First-principles data

ordered Ga0.875Al0.125Sb in F-43m, antisite antimony on the gallium sublattice, site 4a: 0 0 0 / r2SCAN+rVV10 with HSE06 band edges (remark: further charges may be stable) / trap level Et − Ev (2+/+): 0.29 eV / trap depth Ec − Et (2+/+): 0.64 eV / trap level Et − Ev (+/0): 0.66 eV / donor ionization energy (+/0): 0.26 eV
α-quartz SiO2, complex formed by an arsenic atom occupying a silicon lattice site and a sulfur atom occupying an oxygen lattice site / r2SCAN / trap level Et − Ev (+/0): 3.32 eV / acceptor ionization energy (0/-): 3.41 eV